DFT results

We ran rev-vdW-DF2 on a single Mo adatom on Si(111), with one CH3 on each top Si atom (unreacted with the surface) (remark: the same calculation in r2SCAN+rVV10 missed its lab check; an atom lies within the surface) and found that its single-atom adsorption strength relative to the gas-phase atom (higher = more strongly bound) is 2.51 eV.